First-principles data

| Compound | Symmetry | Theory | Work function [eV] |
|---|---|---|---|
| cobalt disulfide(110) surface | Pa-3 | r2SCAN | 5.44 |